[r²SCAN ΔSCF on r²SCAN+rVV10 geometries] bare RuAl(110), Cl atom (bonded to S, and to Ru of the surface) of intact adsorbed SOCl2, coverage 1.00 per nm² (remark: its lab check passed, but had no case like this; partly dissociated, with a bond stretched by over 18%; at best metastable, as a reacted form is lower): binding energy Eb of the chlorine 2p3/2 level with respect to the Fermi energy after calibration to one experimental line = 197.98 eV
[r²SCAN on r²SCAN+rVV10 geometries] a-SiO2 (normal density, bond-switching model), one NH3 molecule (remark: not checked against measurements; the glass is a bond-switching model): solution energy at the most stable site (relative to the free gas, negative if bound, median of 5 cells) = -0.57 eV